Calculated properties

Compound; System; Theory; Remark; Result
splitting of chemisorbed MoOCl4 into adsorbed MoCl4 and an oxygen adatom on Si-terminated Mo3Si(110); -; rev-vdW-DF2; -; "d_TS(Mo-O), breaking bond 2.76 Å; ν‡ (magnitude of the imaginary frequency, fixed slab) 138 1/cm; net Bader charge of the adsorbate at the transition state -2.40 e; ZPE correction to the forward barrier -0.02 eV"
amorphous Ta2O5; reaction Ta-O + H2O → Ta-OH + H-O of one molecule with one Ta-O bond, at one 1.85 Å bond picked for a low transition state, with the attacked Ta bonded to 5 O, and the leaving O to 2 Ta at an angle of 134° to the bond, with the molecule beside it, before it reacts; r2SCAN+rVV10; "a learned potential made the glass; other bonds change too"; "Ta–O distance (attacked atom to leaving atom) 1.87 Å; interatomic distance from the attacked Ta center to the O of the reacting molecule 2.49 Å; distance between the O of the molecule and the transferred H 0.99 Å; distance d(O–H) between the leaving and transferred atoms 2.29 Å"
the aqueous conversion of [Ag(C2H7NO)(H2O)]⁺ (linear, singlet, ligand bound by 1 amine N, protonated at alcohol O) to [Ag(C2H7NO)(H2O)2]⁺ (T-shaped, singlet, ligand bound by 1 amine N, protonated at alcohol O); "balanced by liquid water; ligand, in any protonation state: ethanolamine"; ωB97M-V/SMD//B3LYP-D4 with 12 explicit outer waters and a learned potential's vibrations; "not checked against measurements; unsure by about 10 kJ/mol"; ΔG° at 25 °C 15.0 kJ mol⁻¹
hydroxylated monoclinic HfO2(-111), with 2.3 terminal OH and 2.3 bridging OH per nm²; "surface Hf atom (bonded to 6 O, and to N of the adsorbate; 1.8 Å below the adsorbate-free surface's top heavy atom) beside intact adsorbed NH3, coverage 0.76 per nm²"; r2SCAN+rVV10; -; "minimum Hf–O bond length 2.07 Å; longest Hf–O bond length 2.24 Å; interatomic distance of the Hf-N bond (substrate to adsorbate) 2.35 Å"
O vacancy in a TiN(001)/amorphous HfO2/TiN(001) stack; 5.5 Å from the electrode's outer plane at interface 2, in the amorphous HfO2, at a site bonded to 3 Hf, 8.6×10¹³ per cm²; HSE06; "one site in one model; includes another atom's leaving its site; includes a wider rearrangement of the stack; not checked against measurements"; "formation energy with the electron reservoir at the electrode Fermi level and O2 molecules as the atomic reservoir 5.85 eV; energy to transfer this site's O into an inner interstitial site of the electrode (negative if energetically favourable) 7.51 eV; gettering energy of this site's O at pre-existing N vacancies in the electrode (negative = favorable) 1.82 eV; O transfer energy from this site to the nearer interface (negative = favourable) 1.37 eV"
amorphous indium gallium zinc oxide with an atomic ratio of In:Ga:Zn = 4:1:1; O atom (of those within 4 Å) whose 1s level changes most at an O vacancy (charge +2); LAK with a full core hole on r2SCAN geometries; "such values missed their lab check; a learned potential made the glass; some sites include a lasting rearrangement of the glass"; "O K-edge NEXAFS centroid shift scatter (1σ, N = 16 sites) 0.28 eV; average shift in the center of gravity of the O K-edge absorption relative to the same atom without the defect (3 sites with 2 In and 1 Ga nearest neighbors) -0.09 eV; shift of the centroid of the O K-edge absorption (relative to the same atom without the defect, mean over the 3 sites where it's bonded to 2 In, 1 Ga and 1 Zn) -0.13 eV; shift of the centroid of the O K-edge absorption (relative to the same atom without the defect, mean over the 3 sites where it's bonded to 3 In) -0.21 eV"
rutile-type TiO2 with 2 Ga and 1 Mo substituted on the Ti sublattice per 8-formula-unit cell; lowest arrangement found, stress-free, space group Imm2, the ideal rutile cell's axes a ≤ b, single domain at 0 K and fixed strain; LDA; "the same calculation in r2SCAN+rVV10 missed its lab check; the cell is polar, so this may be a frozen ferroelectric's response; undoped rutile TiO2 comes out much too soft"; "smallest eigenvalue of the static dielectric tensor 30.4; intermediate principal component of the diagonalized static dielectric tensor 65.3; static dielectric constant κ along the highest-permittivity principal axis 144"
F-Si(110) surface with each top Si atom singly terminated; etch step (*Si)(*SiF)2SiF + HF(g) → (*SiF)2SiF2 + *SiH (HF breaking the Si-Si back bond), 1.25 nm² cell; RPBE//r2SCAN+rVV10; r2SCAN+rVV10 missed its lab check on barriers; "E_act (adsorbed reactants → TS) 1.77 eV; E_TS (relative to separated reactants) 1.84 eV; reverse activation barrier 2.24 eV; E_a,overall (largest value of later-state energy minus earlier-state energy) 1.84 eV"
polar Pca2₁ phase of Hf0.5Zr0.5O2 with 6.25 cat.% Zn and compensating vacancies on 3.12% of O sites; stress-free, one quasi-random Hf15Zr15Zn2O62 cell, uniform polarization reversal through the tetragonal structure; PBEsol; not checked against measurements; "ferroelectric switching energy barrier 35.3 meV per formula unit; energy of the switched state relative to the initial state, with the dopant sites unchanged 4.9 meV per formula unit; ferroelectric polarization P_s along c, half of the total reversal 2P_s 46.2 μC cm⁻²"
adsorbate-free Y2O3(111) (bixbyite); ligand transfer O* + SOCl2 → O-SOCl* + Cl*, which hands Cl to a top Y atom (originally bonded to 5 O), 1.94 nm² cell; r2SCAN+rVV10; -; "change in zero-point energy from the adsorbed state to the transition state 0.00 eV; zero-point vibrational energy correction to the TS energy, with separated reactants as the zero of energy 0.02 eV; zero-point vibrational energy correction to the adsorption energy before reaction 0.02 eV; zero-point vibrational energy correction to the reaction energy, separated reactants to product 0.05 eV"
α-cristobalite SiO2(101) with 4.9 single silanols per nm²; "C atom (in C4H11NSi; bonded to 2 H and N) of the adsorbed product of the step O-SiMe2(NMe2)* + H → O-SiMe2(NMeCH2)* + H2 (earlier: SiMe2(NMe2)2 binds at O-H and loses NMe2 as HNMe2), coverage 0.61 per nm²"; PBEsol ΔSCF on r2SCAN+rVV10 geometries; "not checked against measurements; the product may have lower forms; about the mean of a spin-split line"; ΔE_b(C 1s) vs. C bound to 3 H and one N in gaseous (CH3)2Si[N(CH3)2]2 -0.50 eV
clean (110) surface of InP following HCl adsorption to a coverage of 4.1 molecules/nm²; 1.47 nm² cell; r2SCAN+rVV10; -; "initial mean Bader charge of surface In later bonded to 1 added Cl 0.87 e; post-modification mean Bader charge of surface In bound to 1 added Cl 1.18 e; mean d(In–P) of intact back bonds, pre-modification, surface In receiving 1 added Cl 2.512 Å; d_bb(In–P), mean over intact back bonds, after modification, surface In bonded to 1 added Cl 2.542 Å"